When interstitial H near the interfaces of the Hf$_{0.5}$Zr$_{0.5}$O$_{2}$/SiO$_{2}$/Si(001) structure (2.3 Å into the amorphous Hf0.5Zr0.5O2 from interface 2, the first interface of SiO2 with Hf0.5Zr0.5O2, bonded to 1 O at charge +1, bonded to 2 Hf at charge -1) is calculated with DFT (r2SCAN) (remark: one site in one model; one charge is only metastable; the glass itself may hold the carrier; includes a wider rearrangement of the stack; the H stays a proton, with its electrons on the stack's own atoms; not converged with the cell's size; the same calculation in HSE06 missed its lab check), the ε(+1/0) − E$_{VBM}$, Si is 1.42 eV.
We ran ωB97X-D3(BJ) on gaseous WO(CH3)2Cl2 and found that its magnitude of the dipole moment is 2.01 D.